Computed values

With r2SCAN+rVV10, we obtain for Pmmn Ag3Sn(001) on C2/c Bi2Ti4O11(100) (remark: this method failed a lab check: work of separation) an ideal work of separation of 0.34 J/m2.